cubic platinum (Fm3̄m, cubic), large 1-ML-high island on the (111)-oriented surface, unreconstructed surface, 2D Wulff shape, T = 0 K, steps included: close-packed A-type (square microfacet), close-packed B-type (triangular microfacet), open along [112̄] / r2SCAN+rVV10 on rescaled PBEsol geometries (remark: this method missed its lab check; run without spin, though a magnetic state lies lower) / ratio of the island's greatest width to its least: 1.15 / share of the island's perimeter (taken by the A step): 24 % / share of the island's perimeter (taken by the B step): 76 % / share of the island's perimeter (taken by the open step along [11-2]): 0.0 %
OH-covered monoclinic HfO₂(1̄11) (2.3 terminal OH nm⁻², 2.3 bridging OH nm⁻²), band of the Ti-O stretch of O bonded to Hf and Ti (mixed with the bend of OH bonded to two Hf; one mode per cell) at the reacting site after the step O-H* + TiCl4 → O-TiCl3* + HCl, in-plane cell area of 1.3 nm² / r2SCAN+rVV10 (remark: the product may have lower forms) / mean length of the stretching bonds: 1.731 Å / Cartesian force constant between the bond's two atoms (along the bond): 25.6 eV/Å² / share of the named motion in the band: 60 %